Computed values

PBEsol on r²SCAN+rVV10 geometries gives an unsupported (110) slab of rutile TiO₂ (space group P42/mnm) containing 6 cation layers (p(2×1), clean surfaces, 1 substitutional Sr at Ti sites with 1 O vacancy per 38 Å² cell, dopants in the middle of the film) (remark: not checked against measurements) a solution energy (taking up rock-salt SrO and giving off rutile TiO2) of 0.856 eV per Sr and an abs. change in face-to-face E_vac offset (doped vs. undoped) of 0.47 eV.
PBEsol gives the band of the antisymmetric Mo-O stretch of O bonded to Hf and Mo (one mode per cell) at the reacting site after the step O-MoO2Cl* + H2O → O-MoO2(OH)* + HCl (earlier: MoO2Cl2 binds at O-H and loses Cl as HCl) on hydroxylated m-HfO₂(1̄11) surface (OH coverage: 2.3 nm⁻² terminal, 2.3 nm⁻² bridging) (1.3 nm² supercell) (remark: the product may have lower forms) a mean bond length ⟨r⟩ of the stretching bonds of 1.793 Å.
r²SCAN + harmonic transition-state theory gives an intact Hf–O bond close to the HfO₂/GaN(0001) interface (1.4 Å into the amorphous HfO2 from interface 1, the Ga face, (0001), of GaN against HfO2, total charge 0, reaction: among the atoms of Hf-O + H2, a step that breaks H-H and forms O-H, Hf-H and Hf-H) (remark: one path at one site in one model; a more direct path may be much lower; only H's modes are counted; no tunnelling; not checked against measurements) a forward kinetic isotope effect, k_H/k_D, at 125 °C of 2.7, a forward kinetic isotope effect, k_H/k_D, at 400 °C of 2.2, a reverse H/D kinetic isotope effect at 125 °C of 2.9 and a reverse H/D kinetic isotope effect at 400 °C of 2.0.
r²SCAN+rVV10 predicts that an N atom (in C8H25HfN4; bonded to 2 C and Hf, and to Ge of the surface) of reacted Hf(NMe2)4 (turned into C8H26HfN4O (with H2O from the slab, on Ge and O)) on Ge(100)-(2×1):H,OH with one of each on every dimer and all OH along the same edge of the row (adsorption density 0.78 nm⁻²) (remark: other products may be lower) has an interatomic distance between bonded N and C atoms of 1.48 Å, an interatomic distance between bonded N and Hf atoms of 2.45 Å, a N–Ge bond length to the surface of 1.95 Å and a perpendicular height above the outermost heavy atom of the adsorbate-free substrate of 0.2 Å.
harmonic transition-state theory on RPBE//rev-vdW-DF2 gives the Ir(hfac)(CO)₂* → Ir(CF₃C(O)CC(CF₃)O)(CO)₂* + H* step on an iridium(211) surface precovered with 4.4 aluminum atoms per nm² (1.82 nm² cell, hfac: hexafluoroacetylacetonate) (remark: the barrier may be too high, as the path starts above the reactants' lowest state; may be too fast, as any rise to the separated fragments isn't counted) a log10 of the fraction of gas-phase collisions with the surface that lead to reaction at 300 °C of 0.0.
ωB97M-V/SMD//B3LYP-D4 gives Si-C cleavage by HF(aq) in Si(OH)₃-CH₂SiH₃ (cluster model for SiC or SiCO) (1 M etchant, +6 explicit H2O, dissociative route) (remark: this method missed its lab check; the change with temperature is unreliable) a Δ‡G at 80 °C (greatest increase from the reactants or any preceding local minimum) of 171.0 kJ mol⁻¹ and a log10 of the Eyring rate constant per bond (s⁻¹) at 80 °C and 1 M etchant of -12.4.
RPBE//rev-vdW-DF2 predicts that Mo(PF₃)₆ adsorbed on (112)-oriented, Si-terminated tetragonal MoSi₂ after prior adsorption of 2.4 H atoms/nm² (1.65 nm² surface supercell) (remark: the same calculation in rev-vdW-DF2 missed its lab check on clean surfaces) has an adsorption energy E_ads (negative = bound) of 0.39 eV and a shift in adsorption energy vs. the clean surface (positive if weaker) of 0.05 eV.
ωB97M-V//ωB97X-D3(BJ) gives the gas-phase dissociative electron attachment e⁻ + NbCl4(NEtMe) → NbCl3(NEtMe) + Cl⁻ (remark: not checked against measurements) a thermodynamic threshold energy at 0 K of -0.65 eV.
r²SCAN + one-dimensional multiphonon theory with HSE06 coupling predicts that the F interstitial paired with a missing Si atom (Fᵢ–V(Si)) in 4H-SiC (space group P6₃mc) (at a hexagonal (h) Si lattice site, total spin moment 0 μB in the +1 charge state and 1 μB in the 0 charge state) (remark: the same atoms are lower as another defect; the spin is unsure; such values missed their lab check badly, and real capture can be far faster) has a hole capture cross-section σ_p at 300 K via direct multiphonon emission, defect charge q = 0 before capture of 1.8e-15 cm².
PBE0-D3(BJ)//ωB97X-D3(BJ) predicts that gaseous CoCp(vtms)⁺ (quartet, cation of: (cyclopentadienyl)(vinyltrimethylsilane)cobalt) (remark: a ground state's spin is unsure) has an electronic spin-state splitting E_doublet − E_quartet of 0.02 eV.
LAK on r²SCAN geometries gives an In atom (bonded to 6 O at 2.03 to 2.42 Å) in amorphous In-Ga-Zn oxide (In:Ga:Zn = 2:1:1) (defect-free, quenched sample 8) (remark: such values missed their lab check, which had only other elements; a learned potential made the glass; the sign means little, as η is near 1) a C_Q(¹¹⁵In) of -342 MHz.
r²SCAN+rVV10 predicts that the reaction Ag(TMEDA)* + Cl* → Ag vacancy + AgCl(TMEDA)(g) (TMEDA = tetramethylethylenediamine) at a top Ag atom (originally bonded to 4 Cl) on AgCl(100) (1.81 nm² cell) (remark: not checked against measurements; the whole slab distorted, so it may not be the real surface) has a desorption energy (E_des) of the etch product of 2.68 eV.
r²SCAN+rVV10//rev-vdW-DF2 gives the reaction MoO2(acac)2* → MoO2(acac)* + acac* on Mo(110) precovered with 11.4 Si per nm² (1.75 nm² cell, acac: acetylacetonate) (remark: the same calculation in rev-vdW-DF2 missed its lab check on clean surfaces' barriers; the barrier may be too high, as the path starts above the reactants' lowest state; DFT didn't follow the whole path; it binds differently on the clean surface) a transition-state destabilization relative to the clean surface, both energies referenced to the gas (positive = less stable) of 3.65 eV.
PBEsol ΔSCF on r²SCAN+rVV10 geometries gives an I atom (bonded to In of the surface) of reacted SiH2I2 (split into H2ISi (on As) and I (on In)) on clean In₀.₅Ga₀.₅As(110) (adsorption density 0.69 nm⁻²) (remark: its lab check passed, but had no case like this; the alloy is an ordered stand-in; other products may be lower) an I 3d5/2 core ionization energy (relative to the vacuum level of the surface with no adsorbate, calibrated using one experimental peak) of 623.78 eV.
optB88-vdW//rev-vdW-DF2 predicts that the step HCOOH* + Cl* → HCOO* + HCl* on Rh(211) with a preadsorbed Cl coverage of 5.6 nm⁻² (1.07 nm² surface supercell) (remark: not checked against measurements) has a reaction energy for separately adsorbed reactants and products of 0.36 eV.
r2SCAN predicts that an O atom (bonded to 1 In and 2 Ga; 2.33 Å from the defect) at an O vacancy (charge +2; the missing O was bonded to 2 In and 2 Ga; nearest metals Ga at 1.7 Å, Ga at 2.2 Å, In at 2.5 Å, In at 2.9 Å and Ga at 3.1 Å) in amorphous In-Ga oxide (In:Ga = 1:5) (remark: not checked against measurements; a learned potential made the glass; includes a lasting rearrangement of the glass; without the cell's charged background, about 0.2 eV higher per unit of positive charge; with the core hole its sign may differ) has an initial-state ΔBE(O 1s) vs. the O mean in the defect-free film of 0.47 eV and an initial-state chemical shift of the O 1s XPS binding energy from the same atom's defect-free value of 0.31 eV.